hafnium metal (Hf), slab model of the (10-10) surface, ~11 Å thick, outermost Hf replaced by Zr by DFT (PBE) → average DOS within approximately ±0.2 eV of the Fermi level 1.349 states/eV per atom
PtNiSi [P3m1], (11-20) surface, 7.8 Å film by r²SCAN+rVV10 → average DOS within approximately ±0.2 eV of the Fermi level 0.535 states/eV per atom